Cs3RhF6 (space group R-3), Ba substituting for Cs (site 1 of 2), 1 in 9
functional: WC
net magnetic moment of the simulation cell (spin only): 1 μ_B
largest local spin magnetic moment μ_spin: 0.384 μ_B

scheelite-type BaWO4, Cu incorporated on the W sublattice (Cu_W), doped with 25% copper
functional: optB86b-vdW+U
net magnetic moment of the simulation cell (spin only): 5 μ_B
largest local spin magnetic moment μ_spin: 0.986 μ_B

RbBrCl2 (space group P63/mmc), neutral Br vacancy, 32-atom cell
functional: r²SCAN
net magnetic moment of the simulation cell (spin only): 0.995 μ_B
largest local spin magnetic moment μ_spin: 0.211 μ_B

MgC2 (space group P42/mnm), Nb substituting for Mg, 1 in 16
functional: PBEsol+SOC
net magnetic moment of the simulation cell (spin only): 0.998 μ_B
largest local spin magnetic moment μ_spin: 0.565 μ_B
maximum magnitude of the site-projected orbital moment: 0.032 μ_B

Zn8S5SeTe2 (space group P3m1), neutral vacant Zn site (Vac_Zn) (site 3 of 8), 48-atom host supercell
functional: optB86b-vdW
remark: doubtful
net magnetic moment of the simulation cell (spin only): 0.257 μ_B
largest local spin magnetic moment μ_spin: 0.044 μ_B

BaTiO3 (space group Amm2), Rb substituting for Ba, 1 in 8
functional: revPBE0
remark: doubtful
net magnetic moment of the simulation cell (spin only): 1 μ_B

Mg2Al2S2Se3, neutral Al-on-Mg antisite in a sheet, 36-atom cell
functional: HISS
remark: doubtful
net magnetic moment of the simulation cell (spin only): 0.500 μ_B
largest local spin magnetic moment μ_spin: 0.021 μ_B

zinc-blende GaP (space group F-43m), Ag incorporated on the Ga sublattice (Ag_Ga), 1/27 substitution
functional: r²SCAN+D3(BJ)
remark: doubtful: the moment doesn't fit the electron count, so bands are partly filled on this k-mesh
net magnetic moment of the simulation cell (spin only): 1.25 μ_B
largest local spin magnetic moment μ_spin: 0.140 μ_B

Ga2SeS (space group P-6m2), Ge incorporated on the Ga sublattice (Ge_Ga) (site 2 of 4), 1/24 substitution
functional: DFT-LDA
remark: doubtful
net magnetic moment of the simulation cell (spin only): 0.237 μ_B
largest local spin magnetic moment μ_spin: 0.033 μ_B

tetragonal zircon BiVO4, Si incorporated on the Bi sublattice (Si_Bi), 1/6 substitution
functional: AM05
net magnetic moment of the simulation cell (spin only): 1 μ_B
largest local spin magnetic moment μ_spin: 0.893 μ_B

coesite (SiO2) (space group C2/c), Mg incorporated on the Si sublattice (Mg_Si) (site 2 of 2), 1/8 substitution
functional: GGA-PBEsol
net magnetic moment of the simulation cell (spin only): 2 μ_B
largest local spin magnetic moment μ_spin: 0.360 μ_B

Ba3Hf2O7 (space group I4/mmm), Lu incorporated on the Hf sublattice (Lu_Hf), 1/4 substitution
functional: SCAN
remark: doubtful
net magnetic moment of the simulation cell (spin only): 0.956 μ_B